r2SCAN+U gives CaMnO3 (space group Imma) a shear modulus μ of 75 GPa and a Young's modulus of 199 GPa. r2SCAN+rVV10 gives CuAuIn2Te4 (space group P-42m) a shear modulus μ of 13 GPa and a Young's modulus of 33 GPa. DFT (r2SCAN) gives BaMg4GeSi2 (space group P4/mmm) a shear modulus μ of 47.2 GPa and a Young's modulus of 110 GPa. DFT (r2SCAN) predicts that Zr6FeSb2 (space group P-62m) (no spin) has a shear modulus μ of 61.3 GPa and a Young's modulus of 157 GPa. DFT (r2SCAN) predicts that NaO3 (space group Imm2) has a shear modulus μ of 12 GPa and a Young's modulus of 33 GPa. r2SCAN+rVV10 predicts that Pd2As (space group P-62m) (no spin) has a shear modulus μ of 18 GPa and a Young's modulus of 51 GPa. DFT (PBE) gives Lu2Pd4ZnSn (space group P4/mmm) a shear modulus μ of 24 GPa and a Young's modulus of 67 GPa. DFT (r2SCAN) predicts that BaHg2P2 (space group I41/amd) has a shear modulus μ of 13 GPa and a Young's modulus of 35 GPa. DFT (PBE) gives beta-Fe2O(PO4) a shear modulus μ of 56 GPa and a Young's modulus of 150 GPa. DFT (r2SCAN) predicts that TiVCN (space group P4/mmm) has a shear modulus μ of 212 GPa and a Young's modulus of 510 GPa. r2SCAN+rVV10 gives LiGa2BrCl6 (space group C2) a shear modulus μ of 5.1 GPa and a Young's modulus of 13 GPa. r2SCAN+U gives NiCr(BO3)2 (space group R-3) a shear modulus μ of 100 GPa and a Young's modulus of 255 GPa.